Relaxed structures from a DFT study of these cases:
- a 2-atom Bi cluster on bare MgO(100)
- a single Bi adatom on bare MgO(100)
- a 3-atom Bi cluster on bare MgO(100)
- a 4-atom Bi cluster on bare MgO(100)
- a 5-atom Bi cluster on bare MgO(100)
- a 6-atom Bi cluster on bare MgO(100)

They can include metastable forms and reference structures, such as a clean host or a free molecule. Learned potentials proposed many of the starting structures, and made any amorphous part.

A slab (Bi4Mg48O48), relaxed in r2SCAN+rVV10 with the first 32 atoms held:
100
Lattice="11.8655 0 0 0 11.8655 0 0 0 22.7" pbc="T T F"
O 1.465 1.476 2
O 4.431 1.476 2
O 7.398 1.476 2
O 10.364 1.476 2
Mg 2.948 2.96 2.04
Mg 5.915 2.96 2.04
Mg 8.881 2.96 2.04
Mg 11.847 2.96 2.04
O 1.465 4.443 2
O 4.431 4.443 2
O 7.398 4.443 2
O 10.364 4.443 2
Mg 2.948 5.926 2.04
Mg 5.915 5.926 2.04
Mg 8.881 5.926 2.04
Mg 11.847 5.926 2.04
O 1.465 7.409 2
O 4.431 7.409 2
O 7.398 7.409 2
O 10.364 7.409 2
Mg 2.948 8.892 2.04
Mg 5.915 8.892 2.04
Mg 8.881 8.892 2.04
Mg 11.847 8.892 2.04
O 1.465 10.376 2
O 4.431 10.376 2
O 7.398 10.376 2
O 10.364 10.376 2
Mg 2.948 11.859 2.04
Mg 5.915 11.859 2.04
Mg 8.881 11.859 2.04
Mg 11.847 11.859 2.04
Mg 1.466 1.476 4.12
Mg 4.43 1.475 4.122
Mg 7.398 1.477 4.12
Mg 10.363 1.478 4.119
O 2.948 2.96 4.123
O 5.915 2.959 4.122
O 8.881 2.96 4.121
O 11.847 2.961 4.122
Mg 1.465 4.443 4.122
Mg 4.432 4.442 4.12
Mg 7.398 4.443 4.121
Mg 10.364 4.443 4.121
O 2.947 5.925 4.122
O 5.916 5.925 4.12
O 8.882 5.926 4.122
O 11.848 5.926 4.122
Mg 1.464 7.411 4.12
Mg 4.431 7.409 4.12
Mg 7.399 7.408 4.12
Mg 10.365 7.41 4.122
O 2.95 8.891 4.125
O 5.915 8.893 4.121
O 8.88 8.892 4.123
O 11.846 8.89 4.123
Mg 1.466 10.376 4.12
Mg 4.429 10.376 4.12
Mg 7.398 10.376 4.121
Mg 10.364 10.375 4.12
O 2.95 11.86 4.124
O 5.915 11.858 4.123
O 8.88 11.859 4.122
O 11.845 11.862 4.117
Mg 5.92 -0.001 6.2
O 1.462 1.48 6.243
O 4.433 1.476 6.244
O 7.398 1.477 6.243
O 10.363 1.478 6.243
Mg 2.949 2.96 6.205
Mg 5.915 2.96 6.204
Mg 8.88 2.96 6.203
Mg 11.846 2.96 6.203
O 1.465 4.444 6.248
O 4.432 4.441 6.241
O 7.398 4.443 6.242
O 10.364 4.443 6.243
Mg 2.954 5.922 6.202
Mg 5.915 5.924 6.202
Mg 8.88 5.926 6.204
Mg 11.844 5.923 6.201
O 1.464 7.404 6.248
O 4.436 7.405 6.231
O 7.399 7.408 6.241
O 10.365 7.409 6.244
Mg 2.949 8.886 6.216
Mg 5.921 8.884 6.198
Mg 8.882 8.892 6.206
Mg 11.843 8.899 6.216
O 1.461 10.38 6.213
O 4.438 10.376 6.249
O 7.396 10.375 6.246
O 10.361 10.379 6.24
Mg 2.942 11.864 6.22
Mg 8.881 11.859 6.204
Mg 11.842 11.862 6.19
Bi 3.915 10.081 9.434
Bi 1.71 8.068 9.522
Bi 1.085 10.978 9.522
Bi 2.296 9.734 11.951

A slab (Bi4Mg48O48), relaxed in PBEsol with the first 32 atoms held:
100
Lattice="11.8655 0 0 0 11.8655 0 0 0 22.7" pbc="T T F"
O 1.465 1.476 2
O 4.431 1.476 2
O 7.398 1.476 2
O 10.364 1.476 2
Mg 2.948 2.96 2.04
Mg 5.915 2.96 2.04
Mg 8.881 2.96 2.04
Mg 11.847 2.96 2.04
O 1.465 4.443 2
O 4.431 4.443 2
O 7.398 4.443 2
O 10.364 4.443 2
Mg 2.948 5.926 2.04
Mg 5.915 5.926 2.04
Mg 8.881 5.926 2.04
Mg 11.847 5.926 2.04
O 1.465 7.409 2
O 4.431 7.409 2
O 7.398 7.409 2
O 10.364 7.409 2
Mg 2.948 8.892 2.04
Mg 5.915 8.892 2.04
Mg 8.881 8.892 2.04
Mg 11.847 8.892 2.04
O 1.465 10.376 2
O 4.431 10.376 2
O 7.398 10.376 2
O 10.364 10.376 2
Mg 2.948 11.859 2.04
Mg 5.915 11.859 2.04
Mg 8.881 11.859 2.04
Mg 11.847 11.859 2.04
Mg 1.466 1.477 4.135
Mg 4.432 1.477 4.134
Mg 7.397 1.477 4.135
Mg 10.363 1.477 4.136
O 2.948 2.96 4.135
O 5.915 2.96 4.133
O 8.881 2.96 4.135
O 11.847 2.96 4.136
Mg 1.466 4.443 4.136
Mg 4.432 4.442 4.135
Mg 7.397 4.442 4.135
Mg 10.363 4.443 4.136
O 2.948 5.926 4.136
O 5.915 5.926 4.135
O 8.881 5.926 4.136
O 11.847 5.927 4.138
Mg 1.465 7.409 4.129
Mg 4.432 7.408 4.136
Mg 7.397 7.408 4.136
Mg 10.364 7.409 4.13
O 2.947 8.892 4.138
O 5.915 8.892 4.135
O 8.882 8.892 4.138
O 11.847 8.893 4.142
Mg 1.465 10.376 4.129
Mg 4.432 10.376 4.136
Mg 7.397 10.376 4.136
Mg 10.364 10.376 4.129
O 2.948 11.858 4.136
O 5.915 11.859 4.135
O 8.881 11.858 4.136
O 11.847 11.858 4.138
Mg 2.958 0.003 6.236
Mg 8.871 0.003 6.236
Mg 11.847 0.009 6.238
Mg 2.95 2.96 6.23
Mg 5.915 2.96 6.228
Mg 8.879 2.96 6.231
Mg 11.847 2.96 6.231
Mg 2.958 5.916 6.236
Mg 5.915 5.924 6.231
Mg 8.871 5.916 6.237
Mg 11.847 5.91 6.238
Mg 2.964 8.892 6.238
Mg 5.915 8.892 6.231
Mg 8.865 8.892 6.238
Mg 5.915 11.861 6.231
O 1.466 1.478 6.271
O 4.434 1.479 6.269
O 7.396 1.478 6.269
O 10.363 1.478 6.271
O 1.466 4.441 6.271
O 4.434 4.441 6.269
O 7.396 4.441 6.269
O 10.363 4.441 6.271
O 1.469 7.405 6.26
O 4.434 7.407 6.271
O 7.396 7.408 6.271
O 10.36 7.406 6.26
Mg 11.847 8.892 6.256
O 1.468 10.379 6.262
O 4.434 10.377 6.271
O 7.396 10.377 6.271
O 10.361 10.379 6.261
Bi 1.454 7.43 9.335
Bi 10.381 7.427 9.342
Bi 1.454 10.37 9.322
Bi 10.379 10.366 9.331

A slab (Bi4Mg48O48), relaxed in rev-vdW-DF2 with the first 32 atoms held:
100
Lattice="11.8655 0 0 0 11.8655 0 0 0 22.7" pbc="T T F"
O 1.465 1.476 2
O 4.431 1.476 2
O 7.398 1.476 2
O 10.364 1.476 2
Mg 2.948 2.96 2.04
Mg 5.915 2.96 2.04
Mg 8.881 2.96 2.04
Mg 11.847 2.96 2.04
O 1.465 4.443 2
O 4.431 4.443 2
O 7.398 4.443 2
O 10.364 4.443 2
Mg 2.948 5.926 2.04
Mg 5.915 5.926 2.04
Mg 8.881 5.926 2.04
Mg 11.847 5.926 2.04
O 1.465 7.409 2
O 4.431 7.409 2
O 7.398 7.409 2
O 10.364 7.409 2
Mg 2.948 8.892 2.04
Mg 5.915 8.892 2.04
Mg 8.881 8.892 2.04
Mg 11.847 8.892 2.04
O 1.465 10.376 2
O 4.431 10.376 2
O 7.398 10.376 2
O 10.364 10.376 2
Mg 2.948 11.859 2.04
Mg 5.915 11.859 2.04
Mg 8.881 11.859 2.04
Mg 11.847 11.859 2.04
Mg 1.465 7.409 4.146
Mg 10.364 7.409 4.146
Mg 1.465 10.376 4.146
Mg 10.364 10.376 4.146
Mg 1.466 1.477 4.152
Mg 4.432 1.477 4.151
Mg 7.397 1.477 4.152
Mg 10.363 1.477 4.152
O 2.948 2.96 4.152
O 5.915 2.96 4.151
O 8.881 2.96 4.152
O 11.847 2.96 4.152
Mg 1.466 4.442 4.152
Mg 4.432 4.442 4.152
Mg 7.397 4.442 4.152
Mg 10.363 4.442 4.152
O 2.948 5.926 4.152
O 5.915 5.926 4.152
O 8.881 5.926 4.152
O 11.847 5.926 4.153
Mg 4.432 7.408 4.152
Mg 7.397 7.408 4.152
O 2.948 8.892 4.153
O 5.915 8.892 4.152
O 8.881 8.892 4.153
O 11.847 8.892 4.155
Mg 4.432 10.376 4.152
Mg 7.397 10.376 4.152
O 2.948 11.859 4.153
O 5.915 11.859 4.152
O 8.881 11.859 4.153
O 11.847 11.859 4.153
Mg 2.956 0.001 6.271
Mg 8.873 0.001 6.271
Mg 11.847 0.006 6.271
O 1.466 1.477 6.301
O 4.433 1.478 6.3
O 7.396 1.478 6.3
O 10.363 1.477 6.301
Mg 2.949 2.96 6.268
Mg 5.915 2.96 6.267
Mg 8.88 2.96 6.269
Mg 11.847 2.96 6.269
O 1.466 4.442 6.301
O 4.433 4.441 6.3
O 7.396 4.441 6.3
O 10.363 4.442 6.301
Mg 2.956 5.918 6.271
Mg 5.915 5.925 6.268
Mg 8.873 5.918 6.271
Mg 11.847 5.913 6.271
O 1.466 7.407 6.289
O 4.432 7.408 6.301
O 7.397 7.408 6.301
O 10.362 7.407 6.289
Mg 2.961 8.892 6.271
Mg 5.915 8.892 6.269
Mg 8.868 8.892 6.271
Mg 11.847 8.892 6.282
O 1.466 10.377 6.29
O 4.432 10.376 6.301
O 7.397 10.376 6.301
O 10.362 10.377 6.289
Mg 5.915 11.86 6.268
Bi 1.474 7.418 9.477
Bi 10.369 7.417 9.483
Bi 1.476 10.39 9.464
Bi 10.37 10.388 9.474

A slab (Bi4Mg48O48), relaxed in PBEsol with the first 32 atoms held:
100
Lattice="11.8655 0 0 0 11.8655 0 0 0 22.7" pbc="T T F"
O 1.465 1.476 2
O 4.431 1.476 2
O 7.398 1.476 2
O 10.364 1.476 2
Mg 2.948 2.96 2.04
Mg 5.915 2.96 2.04
Mg 8.881 2.96 2.04
Mg 11.847 2.96 2.04
O 1.465 4.443 2
O 4.431 4.443 2
O 7.398 4.443 2
O 10.364 4.443 2
Mg 2.948 5.926 2.04
Mg 5.915 5.926 2.04
Mg 8.881 5.926 2.04
Mg 11.847 5.926 2.04
O 1.465 7.409 2
O 4.431 7.409 2
O 7.398 7.409 2
O 10.364 7.409 2
Mg 2.948 8.892 2.04
Mg 5.915 8.892 2.04
Mg 8.881 8.892 2.04
Mg 11.847 8.892 2.04
O 1.465 10.376 2
O 4.431 10.376 2
O 7.398 10.376 2
O 10.364 10.376 2
Mg 2.948 11.859 2.04
Mg 5.915 11.859 2.04
Mg 8.881 11.859 2.04
Mg 11.847 11.859 2.04
Mg 1.465 1.477 4.135
Mg 4.434 1.476 4.135
Mg 7.397 1.477 4.134
Mg 10.364 1.478 4.135
O 2.948 2.958 4.134
O 5.914 2.961 4.141
O 8.881 2.962 4.139
O 11.848 2.959 4.135
Mg 1.464 4.444 4.135
Mg 4.431 4.443 4.135
Mg 7.398 4.44 4.135
Mg 10.363 4.441 4.137
O 2.947 5.927 4.132
O 5.917 5.926 4.134
O 8.88 5.926 4.135
O 11.846 5.926 4.134
Mg 1.465 7.409 4.135
Mg 4.431 7.41 4.134
Mg 7.397 7.409 4.135
Mg 10.365 7.409 4.134
O 2.948 8.893 4.134
O 5.915 8.892 4.134
O 8.881 8.891 4.134
O 11.848 8.892 4.133
Mg 1.465 10.375 4.134
Mg 4.433 10.377 4.137
Mg 7.396 10.376 4.135
Mg 10.365 10.374 4.133
O 2.949 11.86 4.137
O 5.913 11.859 4.138
O 8.884 11.856 4.129
O 11.848 11.859 4.134
O 7.403 1.471 6.238
Mg 2.943 2.967 6.226
Mg 11.847 2.96 6.23
Mg 2.946 5.928 6.226
Mg 5.906 5.932 6.226
Mg 8.887 5.932 6.224
Mg 11.848 5.926 6.228
Mg 2.948 8.892 6.228
Mg 5.914 8.893 6.23
Mg 8.882 8.892 6.227
Mg 11.848 8.892 6.227
Mg 2.944 11.854 6.228
Mg 5.919 11.854 6.249
Mg 8.886 11.853 6.215
Mg 11.848 11.858 6.227
O 1.466 1.476 6.274
O 4.423 1.475 6.282
O 10.369 1.472 6.271
Mg 5.91 2.963 6.251
Mg 8.887 2.954 6.252
O 1.463 4.444 6.271
O 4.425 4.449 6.257
O 10.365 4.445 6.272
O 7.399 4.452 6.282
O 1.465 7.41 6.271
O 4.43 7.412 6.27
O 7.398 7.408 6.275
O 10.366 7.41 6.271
O 1.465 10.375 6.271
O 4.43 10.375 6.272
O 7.401 10.371 6.27
O 10.367 10.373 6.27
Bi 7.883 1.012 9.497
Bi 5.021 1.783 9.495
Bi 7.138 3.881 9.459
Bi 6.701 2.248 11.935

A slab (Bi4Mg48O48), relaxed in rev-vdW-DF2 with the first 32 atoms held:
100
Lattice="11.8655 0 0 0 11.8655 0 0 0 22.7" pbc="T T F"
O 1.465 1.476 2
O 4.431 1.476 2
O 7.398 1.476 2
O 10.364 1.476 2
Mg 2.948 2.96 2.04
Mg 5.915 2.96 2.04
Mg 8.881 2.96 2.04
Mg 11.847 2.96 2.04
O 1.465 4.443 2
O 4.431 4.443 2
O 7.398 4.443 2
O 10.364 4.443 2
Mg 2.948 5.926 2.04
Mg 5.915 5.926 2.04
Mg 8.881 5.926 2.04
Mg 11.847 5.926 2.04
O 1.465 7.409 2
O 4.431 7.409 2
O 7.398 7.409 2
O 10.364 7.409 2
Mg 2.948 8.892 2.04
Mg 5.915 8.892 2.04
Mg 8.881 8.892 2.04
Mg 11.847 8.892 2.04
O 1.465 10.376 2
O 4.431 10.376 2
O 7.398 10.376 2
O 10.364 10.376 2
Mg 2.948 11.859 2.04
Mg 5.915 11.859 2.04
Mg 8.881 11.859 2.04
Mg 11.847 11.859 2.04
Mg 10.365 10.374 4.149
O 8.883 11.856 4.147
Mg 1.464 1.477 4.151
Mg 4.433 1.476 4.151
Mg 7.397 1.477 4.15
Mg 10.364 1.478 4.15
O 2.947 2.958 4.151
O 5.914 2.961 4.154
O 8.882 2.962 4.153
O 11.848 2.959 4.153
Mg 1.464 4.444 4.151
Mg 4.431 4.443 4.151
Mg 7.398 4.441 4.151
Mg 10.364 4.442 4.153
O 2.947 5.927 4.15
O 5.916 5.927 4.151
O 8.88 5.926 4.152
O 11.847 5.926 4.152
Mg 1.465 7.409 4.151
Mg 4.43 7.41 4.151
Mg 7.397 7.41 4.151
Mg 10.365 7.41 4.151
O 2.948 8.893 4.152
O 5.915 8.892 4.152
O 8.881 8.891 4.152
O 11.848 8.892 4.151
Mg 1.465 10.375 4.15
Mg 4.433 10.376 4.152
Mg 7.396 10.376 4.151
O 2.948 11.859 4.153
O 5.913 11.858 4.153
O 11.848 11.859 4.152
Mg 8.885 11.855 6.25
O 1.466 1.476 6.304
O 4.426 1.476 6.308
O 7.401 1.473 6.273
O 10.367 1.473 6.301
Mg 2.944 2.966 6.261
Mg 5.911 2.962 6.281
Mg 8.886 2.955 6.28
Mg 11.847 2.96 6.268
O 1.463 4.444 6.301
O 4.428 4.447 6.29
O 7.399 4.449 6.308
O 10.364 4.444 6.303
Mg 2.947 5.927 6.265
Mg 5.907 5.931 6.261
Mg 8.886 5.931 6.259
Mg 11.848 5.926 6.266
O 1.465 7.41 6.301
O 4.431 7.411 6.301
O 7.398 7.408 6.305
O 10.365 7.41 6.301
Mg 2.948 8.892 6.266
Mg 5.914 8.893 6.268
Mg 8.881 8.892 6.265
Mg 11.848 8.892 6.265
O 1.464 10.375 6.301
O 4.431 10.376 6.303
O 7.401 10.373 6.301
O 10.365 10.374 6.3
Mg 2.944 11.854 6.261
Mg 5.918 11.855 6.279
Mg 11.848 11.858 6.265
Bi 7.92 1.025 9.622
Bi 5.03 1.814 9.622
Bi 7.171 3.927 9.569
Bi 6.732 2.291 12.078

A slab (Bi5Mg48O48, net moment 1 μB), relaxed in r2SCAN+rVV10 with the first 32 atoms held:
101
Lattice="11.8655 0 0 0 11.8655 0 0 0 22.7" pbc="T T F"
O 1.465 1.476 2
O 4.431 1.476 2
O 7.398 1.476 2
O 10.364 1.476 2
Mg 2.948 2.96 2.04
Mg 5.915 2.96 2.04
Mg 8.881 2.96 2.04
Mg 11.847 2.96 2.04
O 1.465 4.443 2
O 4.431 4.443 2
O 7.398 4.443 2
O 10.364 4.443 2
Mg 2.948 5.926 2.04
Mg 5.915 5.926 2.04
Mg 8.881 5.926 2.04
Mg 11.847 5.926 2.04
O 1.465 7.409 2
O 4.431 7.409 2
O 7.398 7.409 2
O 10.364 7.409 2
Mg 2.948 8.892 2.04
Mg 5.915 8.892 2.04
Mg 8.881 8.892 2.04
Mg 11.847 8.892 2.04
O 1.465 10.376 2
O 4.431 10.376 2
O 7.398 10.376 2
O 10.364 10.376 2
Mg 2.948 11.859 2.04
Mg 5.915 11.859 2.04
Mg 8.881 11.859 2.04
Mg 11.847 11.859 2.04
Mg 1.466 1.48 4.122
Mg 4.431 1.48 4.122
Mg 7.398 1.479 4.123
Mg 10.365 1.477 4.12
O 2.946 2.957 4.118
O 5.917 2.957 4.118
O 8.885 2.957 4.118
O 11.846 2.957 4.117
Mg 1.465 4.44 4.122
Mg 4.429 4.438 4.125
Mg 7.399 4.435 4.116
Mg 10.367 4.439 4.121
O 2.953 5.936 4.134
O 5.913 5.941 4.132
O 8.879 5.931 4.124
O 11.846 5.928 4.121
Mg 1.464 7.406 4.127
Mg 4.426 7.405 4.111
Mg 7.398 7.405 4.113
Mg 10.366 7.408 4.122
O 2.955 8.889 4.131
O 5.911 8.884 4.133
O 8.875 8.889 4.129
O 11.847 8.894 4.123
Mg 1.461 10.381 4.12
Mg 4.428 10.383 4.12
Mg 7.402 10.382 4.121
Mg 10.366 10.378 4.122
O 2.947 11.857 4.121
O 5.916 11.855 4.121
O 8.882 11.856 4.122
O 11.847 11.858 4.121
Mg 2.946 0.003 6.209
Mg 5.915 0.004 6.21
Mg 8.883 -0.001 6.208
O 1.464 1.476 6.242
O 4.43 1.474 6.239
O 7.4 1.472 6.238
O 10.366 1.474 6.24
Mg 2.949 2.961 6.219
Mg 5.913 2.953 6.226
Mg 8.887 2.952 6.212
Mg 11.848 2.958 6.206
O 1.453 4.434 6.218
O 4.435 4.44 6.199
O 7.409 4.438 6.201
O 10.369 4.441 6.236
Mg 2.923 5.889 6.247
Mg 5.919 5.88 6.224
Mg 8.903 5.909 6.206
Mg 11.848 5.921 6.211
O 1.464 7.414 6.241
O 10.36 7.409 6.244
Mg 2.917 8.925 6.206
Mg 5.924 8.936 6.195
Mg 8.898 8.906 6.215
Mg 11.845 8.894 6.209
O 1.46 10.383 6.239
O 4.431 10.379 6.234
O 7.401 10.377 6.244
O 10.365 10.377 6.244
Mg 11.847 11.864 6.207
O 4.436 7.42 6.321
O 7.39 7.411 6.274
Bi 4.273 7.604 8.971
Bi 7.207 7.172 9.192
Bi 7.536 4.326 9.475
Bi 2.924 5.205 9.678
Bi 4.955 3.132 9.812

A slab (Bi5Mg48O48, net moment 1 μB), relaxed in r2SCAN+rVV10 with the first 32 atoms held:
101
Lattice="11.8655 0 0 0 11.8655 0 0 0 22.7" pbc="T T F"
O 1.465 1.476 2
O 4.431 1.476 2
O 7.398 1.476 2
O 10.364 1.476 2
Mg 2.948 2.96 2.04
Mg 5.915 2.96 2.04
Mg 8.881 2.96 2.04
Mg 11.847 2.96 2.04
O 1.465 4.443 2
O 4.431 4.443 2
O 7.398 4.443 2
O 10.364 4.443 2
Mg 2.948 5.926 2.04
Mg 5.915 5.926 2.04
Mg 8.881 5.926 2.04
Mg 11.847 5.926 2.04
O 1.465 7.409 2
O 4.431 7.409 2
O 7.398 7.409 2
O 10.364 7.409 2
Mg 2.948 8.892 2.04
Mg 5.915 8.892 2.04
Mg 8.881 8.892 2.04
Mg 11.847 8.892 2.04
O 1.465 10.376 2
O 4.431 10.376 2
O 7.398 10.376 2
O 10.364 10.376 2
Mg 2.948 11.859 2.04
Mg 5.915 11.859 2.04
Mg 8.881 11.859 2.04
Mg 11.847 11.859 2.04
Mg 1.464 1.477 4.119
Mg 4.432 1.479 4.114
Mg 7.398 1.478 4.12
Mg 10.364 1.476 4.119
O 2.947 2.957 4.121
O 5.916 2.957 4.12
O 8.88 2.96 4.121
O 11.847 2.96 4.12
Mg 1.465 4.443 4.119
Mg 4.431 4.444 4.117
Mg 7.398 4.444 4.119
Mg 10.364 4.443 4.121
O 2.946 5.927 4.119
O 5.917 5.928 4.117
O 8.881 5.926 4.12
O 11.847 5.926 4.12
Mg 1.465 7.408 4.119
Mg 4.431 7.408 4.116
Mg 7.397 7.409 4.12
Mg 10.364 7.409 4.119
O 2.948 8.893 4.119
O 5.916 8.894 4.118
O 8.881 8.892 4.119
O 11.847 8.892 4.119
Mg 1.463 10.374 4.117
Mg 4.432 10.374 4.118
Mg 7.399 10.374 4.117
Mg 10.364 10.375 4.119
O 2.949 11.859 4.119
O 5.914 11.859 4.119
O 8.88 11.859 4.12
O 11.847 11.858 4.119
O 1.464 1.472 6.235
O 4.433 1.468 6.241
O 7.396 1.475 6.241
O 10.363 1.475 6.238
Mg 2.943 2.969 6.208
Mg 5.922 2.971 6.206
Mg 8.882 2.959 6.203
Mg 11.844 2.956 6.202
O 1.457 4.443 6.239
O 4.434 4.441 6.204
O 7.401 4.446 6.24
O 10.363 4.443 6.241
Mg 2.951 5.927 6.207
Mg 5.912 5.926 6.202
Mg 8.88 5.927 6.2
Mg 11.845 5.928 6.198
O 1.463 7.411 6.236
O 4.436 7.418 6.223
O 7.398 7.41 6.24
O 10.364 7.41 6.238
Mg 2.948 8.891 6.2
Mg 5.917 8.892 6.198
Mg 8.882 8.892 6.199
Mg 11.847 8.892 6.199
O 1.464 10.374 6.236
O 4.432 10.378 6.239
O 7.399 10.374 6.236
O 10.364 10.375 6.237
Mg 2.939 11.849 6.19
Mg 5.923 11.85 6.191
Mg 8.882 11.859 6.199
Mg 11.846 11.858 6.199
Bi 4.331 1.821 9.216
Bi 3.801 6.216 9.437
Bi 2.062 3.774 9.648
Bi 5.943 4.219 10.118
Bi 3.885 2.956 11.96

A slab (Bi5Mg48O48, net moment 1 μB), relaxed in r2SCAN+rVV10 with the first 32 atoms held:
101
Lattice="11.8655 0 0 0 11.8655 0 0 0 22.7" pbc="T T F"
O 1.465 1.476 2
O 4.431 1.476 2
O 7.398 1.476 2
O 10.364 1.476 2
Mg 2.948 2.96 2.04
Mg 5.915 2.96 2.04
Mg 8.881 2.96 2.04
Mg 11.847 2.96 2.04
O 1.465 4.443 2
O 4.431 4.443 2
O 7.398 4.443 2
O 10.364 4.443 2
Mg 2.948 5.926 2.04
Mg 5.915 5.926 2.04
Mg 8.881 5.926 2.04
Mg 11.847 5.926 2.04
O 1.465 7.409 2
O 4.431 7.409 2
O 7.398 7.409 2
O 10.364 7.409 2
Mg 2.948 8.892 2.04
Mg 5.915 8.892 2.04
Mg 8.881 8.892 2.04
Mg 11.847 8.892 2.04
O 1.465 10.376 2
O 4.431 10.376 2
O 7.398 10.376 2
O 10.364 10.376 2
Mg 2.948 11.859 2.04
Mg 5.915 11.859 2.04
Mg 8.881 11.859 2.04
Mg 11.847 11.859 2.04
Mg 1.465 1.475 4.117
Mg 4.433 1.474 4.117
Mg 7.398 1.476 4.119
Mg 10.362 1.475 4.117
O 2.947 2.96 4.119
O 5.915 2.959 4.119
O 8.881 2.96 4.12
O 11.848 2.96 4.119
Mg 1.465 4.445 4.114
Mg 4.432 4.444 4.12
Mg 7.398 4.443 4.12
Mg 10.364 4.444 4.12
O 2.949 5.923 4.122
O 5.915 5.926 4.12
O 8.882 5.926 4.122
O 11.846 5.923 4.121
Mg 1.466 7.41 4.117
Mg 4.431 7.409 4.12
Mg 7.398 7.409 4.121
Mg 10.364 7.41 4.118
O 2.95 8.894 4.118
O 5.915 8.892 4.12
O 8.881 8.892 4.12
O 11.845 8.894 4.117
Mg 1.466 10.375 4.116
Mg 4.431 10.374 4.119
Mg 7.398 10.375 4.119
Mg 10.364 10.375 4.119
O 2.948 11.86 4.119
O 5.915 11.859 4.119
O 8.881 11.858 4.119
O 11.846 11.86 4.119
O 1.465 1.479 6.239
O 4.433 1.475 6.236
O 7.398 1.476 6.237
O 10.362 1.475 6.235
Mg 11.838 2.949 6.188
Mg 2.958 2.951 6.19
Mg 5.916 2.959 6.199
Mg 8.878 2.959 6.199
O 1.464 4.434 6.239
O 4.431 4.439 6.236
O 7.398 4.442 6.239
O 10.365 4.441 6.239
Mg 2.955 5.935 6.213
Mg 5.916 5.925 6.202
Mg 8.88 5.926 6.204
Mg 11.84 5.937 6.207
O 1.464 7.407 6.203
O 4.439 7.409 6.237
O 7.399 7.409 6.241
O 10.361 7.413 6.242
Mg 2.949 8.893 6.208
Mg 5.915 8.894 6.2
Mg 8.88 8.893 6.2
Mg 11.851 8.893 6.199
O 1.46 10.384 6.223
O 4.434 10.378 6.235
O 7.398 10.376 6.238
O 10.364 10.376 6.241
Mg 2.949 11.857 6.2
Mg 5.915 11.858 6.199
Mg 8.88 11.858 6.199
Mg 11.846 11.859 6.198
Bi 1.309 4.691 9.199
Bi 1.947 9.066 9.411
Bi 11.525 7.15 9.827
Bi 3.56 6.58 9.901
Bi 1.421 5.874 11.957

A slab (Bi5Mg48O48, net moment 1 μB), relaxed in r2SCAN+rVV10 with the first 32 atoms held:
101
Lattice="11.8655 0 0 0 11.8655 0 0 0 22.7" pbc="T T F"
O 1.465 1.476 2
O 4.431 1.476 2
O 7.398 1.476 2
O 10.364 1.476 2
Mg 2.948 2.96 2.04
Mg 5.915 2.96 2.04
Mg 8.881 2.96 2.04
Mg 11.847 2.96 2.04
O 1.465 4.443 2
O 4.431 4.443 2
O 7.398 4.443 2
O 10.364 4.443 2
Mg 2.948 5.926 2.04
Mg 5.915 5.926 2.04
Mg 8.881 5.926 2.04
Mg 11.847 5.926 2.04
O 1.465 7.409 2
O 4.431 7.409 2
O 7.398 7.409 2
O 10.364 7.409 2
Mg 2.948 8.892 2.04
Mg 5.915 8.892 2.04
Mg 8.881 8.892 2.04
Mg 11.847 8.892 2.04
O 1.465 10.376 2
O 4.431 10.376 2
O 7.398 10.376 2
O 10.364 10.376 2
Mg 2.948 11.859 2.04
Mg 5.915 11.859 2.04
Mg 8.881 11.859 2.04
Mg 11.847 11.859 2.04
O 11.852 0.002 4.132
Mg 1.469 1.481 4.106
Mg 4.432 1.48 4.127
Mg 7.396 1.477 4.121
Mg 10.363 1.48 4.114
O 2.942 2.949 4.133
O 11.851 2.944 4.13
O 5.916 2.958 4.119
O 8.883 2.954 4.121
Mg 1.467 4.447 4.123
Mg 4.432 4.446 4.121
Mg 7.396 4.446 4.121
Mg 10.362 4.45 4.116
O 2.95 5.929 4.117
O 5.917 5.929 4.116
O 8.877 5.929 4.117
O 11.845 5.93 4.116
Mg 1.465 7.405 4.121
Mg 4.431 7.406 4.122
Mg 7.397 7.408 4.12
Mg 10.364 7.406 4.123
O 2.949 8.894 4.12
O 5.915 8.893 4.119
O 8.88 8.895 4.12
O 11.846 8.896 4.121
Mg 1.467 10.368 4.121
Mg 4.436 10.37 4.119
Mg 7.397 10.373 4.122
Mg 10.36 10.37 4.12
O 2.941 11.864 4.131
O 5.914 11.858 4.121
O 8.886 11.861 4.127
O 4.431 1.472 6.239
O 7.4 1.476 6.239
Mg 2.976 2.999 6.246
Mg 5.915 2.964 6.209
Mg 8.862 2.975 6.206
Mg 11.839 3.006 6.22
O 1.46 4.445 6.195
O 7.396 4.444 6.236
O 10.353 4.447 6.197
O 4.445 4.452 6.214
Mg 2.947 5.925 6.217
Mg 5.914 5.928 6.205
Mg 8.876 5.932 6.211
Mg 11.848 5.931 6.222
O 1.466 7.412 6.236
O 4.431 7.41 6.24
O 7.396 7.411 6.238
O 10.362 7.412 6.239
Mg 2.95 8.882 6.207
Mg 5.915 8.888 6.205
Mg 8.879 8.887 6.207
Mg 11.847 8.88 6.209
O 1.465 10.373 6.233
O 4.437 10.369 6.237
O 7.397 10.375 6.241
O 10.36 10.373 6.241
Mg 2.98 11.825 6.206
Mg 8.864 11.848 6.213
Mg 11.833 11.815 6.196
Mg 5.918 11.858 6.207
O 1.46 1.466 6.332
O 10.371 1.474 6.262
Bi 1.645 1.295 8.954
Bi 10.58 1.736 9.227
Bi 10.244 4.577 9.479
Bi 3.004 3.699 9.653
Bi 0.974 5.766 9.804
